At the rVV10 level, Ta2WVS8 in Pmm2 shows a magnetic moment of 0.15 Bohr magnetons per atom.
At the DFT-PBEsol level, V2S3 (10-11) in R-3c (film thickness 4.6 Å) shows a magnetic moment of 0.21 Bohr magnetons per atom.
According to DFT-HSE06, SrRuNiO6 in P312 has a magnetic moment of 0.22 Bohr magnetons per atom.
According to HSE12s, NaTl2CrCl6 (10-10) in P-3m1 (film thickness 11.9 Å) has a magnetic moment of 0.30 Bohr magnetons per atom.
According to BEEF-vdW, L21 NbCo2Ga (110) (film thickness 8.3 Å) has a magnetic moment of 0.12 Bohr magnetons per atom.
At the DFT-HSE06 level, SrCuMnGe2 in I-4m2 shows a magnetic moment of 0.80 Bohr magnetons per atom.
At the HSEsol level, Y2CoZn in P4/mmm shows a magnetic moment of 0.18 Bohr magnetons per atom.
According to DFT-HSE06, CoCu2 in P2/m has a magnetic moment of 0.70 Bohr magnetons per atom.
According to vdW-DF2, FePt (100) in C2/m (film thickness 4.3 Å) has a magnetic moment of 1.70 Bohr magnetons per atom.
At the r2SCAN+rVV10 level, Rh2Ni3 (001) in Immm (film thickness 12.8 Å) shows a magnetic moment of 0.95 Bohr magnetons per atom.
At the DFT-r2SCAN level, DyHg in Pm-3m shows a magnetic moment of 2.36 Bohr magnetons per atom.
According to HISS, NiTaO4 in I4_1md has a magnetic moment of 0.17 Bohr magnetons per atom.
At the DFT-PBEsol level, Mn2CoSn (110) in F-43m (film thickness 4.2 Å) (remark: doubtful: the cells may be in different spin or electronic states, so their differences needn't come from the stated change) shows a magnetic moment of 2.13 Bohr magnetons per atom.
According to DFT-PBEsol, a (010)-oriented film of Co2Pt2NiAl (roughly 7 angstroms thick, using the ordered phase's crystallographic axes, outermost aluminum atoms replaced by iron) has a magnetic moment of 1.00 Bohr magnetons per atom.
At the DFT (LDA) level, a two-dimensional structure of ZnMoF6 in C2/m (1L) shows a magnetic moment of 0.25 Bohr magnetons per atom.
According to HISS, LiFeAl2O6 in C2/m (remark: not the ground state) has a magnetic moment of 0.30 Bohr magnetons per atom.